First-principles data

Task: estimate the BEEF-vdW result for Si substituting for Ga (4-fold site) in MgZnGa4O8 (C2/m) (1 in 8) (remark: doubtful: it includes the strain energy of another functional's geometry).
Answer: substitution energy E_sub -0.47 eV

Task: estimate the r2SCAN result for Zn_Cu in Pd6CuAs (#12) (1 out of 4).
Answer: substitution energy E_sub -0.74 eV

Q: What does MS1 give for Si_In (site 1 of 2) in In2GaAl3P6 (#156) (1 out of 6) (remark: doubtful: it includes the strain energy of another functional's geometry)?
A: The substitution energy E_sub is 0.90 eV.

Task: estimate the r2SCAN+rVV10 result for Cr_Mn in MnNi3S4 (#215) (1 out of 4).
Answer: substitution energy E_sub -0.23 eV

Task: estimate the PET-OMAD-S (machine-learned potential) result for Li_Au in NbAu2 (#191) (1 out of 18).
Answer: substitution energy E_sub -0.01 eV

Q: What does r2SCAN+SOC give for Mg substituting for Zn in RhPt3Zn4 (P4/mmm) (1 in 16) (remark: doubtful: it includes the strain energy of another functional's geometry)?
A: The substitution energy E_sub is -0.50 eV.

Q: What does PET-OMat-S (machine-learned potential) give for Pt substituting for Co (site 1 of 3) in La2Co5B4 (Fmmm) (1 in 15)?
A: The substitution energy E_sub is -0.61 eV.

Task: estimate the HSE06 result for Tl substituting for Ge in PdGeS (Pca21) (1 in 8).
Answer: substitution energy E_sub 1.69 eV

Q: What does SevenNet-0 (machine-learned potential) give for Na_Sb in permingeatite (Cu3SbSe4) (1 out of 4)?
A: The substitution energy E_sub is -0.05 eV.

Task: estimate the rVV10 result for Sc_Ti in TiSn2S2Se4 (#164) (1 out of 4) (remark: doubtful).
Answer: substitution energy E_sub -0.97 eV

Q: What does PET-OMat-S (machine-learned potential) give for Nb_Al in L21 TiCo2Al (1 out of 8)?
A: The substitution energy E_sub is 2.08 eV.

Task: estimate the r2SCAN+SOC result for Sb_Sn in Nb3Mo3SnGe (#146) (1 out of 4).
Answer: substitution energy E_sub -0.20 eV

Q: What does r2SCAN give for F_O in RbYbO2 (#166) (1 out of 14) (remark: doubtful)?
A: The substitution energy E_sub is -2.27 eV.

Task: estimate the r2SCAN+D3(BJ) result for Cl_S (next to 3 Mo) in TaMoS4 (#187) (1 out of 16).
Answer: substitution energy E_sub 0.61 eV

Q: What does r2SCAN give for Bi_As (6-fold site) in Zn4As2Se (#63) (1 out of 8)?
A: The substitution energy E_sub is 1.16 eV.

Task: estimate the PBEsol result for Hg_In in SrScPt2In (#119) (1 out of 5).
Answer: substitution energy E_sub 0.47 eV